DFT results

We ran WC on the Mo2Ta (001) surface (space group Cmcm) (film 6.7 angstroms in thickness) (remark: doubtful) and found that its electronic DOS in a window of about ±0.2 eV centered on the Fermi energy is 1.104 states/eV per atom.
We ran revPBE on a (001) surface slab of lead telluride (PbTe) (approximately 10 Å thick, with Cd on the outermost Pb sites) (remark: doubtful) and found that its electronic DOS in a window of about ±0.2 eV centered on the Fermi energy is 0.425 states/eV per atom.